Computed values

Formula; Space group; System; Functional; Remark; Result
Pb2SnSTe2; P-3m1; (11-20) surface, 6.6 Å film; vdW-DF2; doubtful: it includes the strain energy of another functional's geometry; specific surface energy 0.48 J/m^2
Sn3SiGe4; Cm; -; HISS; -; electronic density of states near the Fermi level (within about 0.4 eV) 0.033 states/eV per atom